[r2SCAN] amorphous In-Zn-O with In:Zn = 1:3, O atom (bonded to 2 In and 2 Zn; to 2 In and 1 Zn without the defect; 2.97 Å from the defect) at interstitial H (charge -1; as a hydroxyl; nearest metals Zn at 2.4 Å, Zn at 2.4 Å, In at 2.5 Å, In at 2.6 Å and Zn at 3.4 Å) (remark: not checked against measurements; a learned potential made the glass; it may ionize in a larger cell; metals trap two of the electrons, and in HSE06 such forms are almost never as stable as charge +1; without the cell's charged background, about 0.2 eV higher per unit of positive charge; with the core hole its sign may differ): initial-state O 1s core-level shift (CLS) from the mean O binding energy in the defect-free film = -0.24 eV, defect-induced initial-state shift in the O 1s binding energy of the same atom = 0.00 eV
[r2SCAN] amorphous phase of In-Ga-Zn-O with 4:1:1 cation stoichiometry, O atom (bonded to 2 In and 1 Ga; 2.89 Å from the defect) at an O vacancy holding two H (charge 0; as two H on metals; the missing O was bonded to 2 In, 1 Ga and 1 Zn; nearest metals Ga at 2.0 Å, In at 2.4 Å, Zn at 2.4 Å, In at 2.5 Å and In at 3.2 Å) (remark: not checked against measurements; a learned potential made the glass; with the core hole its sign may differ): initial-state O 1s core-level shift (CLS) from the mean O binding energy in the defect-free film = -0.35 eV, defect-induced initial-state shift in the O 1s binding energy of the same atom = 0.07 eV